Simulation summary

formula	space group	case	method	ionization potential [eV]
strontium lutetium copper selenide SrLuCuSe3	Cmcm	(011) face, Cu-terminated, with Se beneath, from the bulk band edges	HSE06	5.8
SCBO	I-42m	(001) face, terminated by half a plane of Sr, with CuO beneath, from the bulk band edges	HSE06	4.3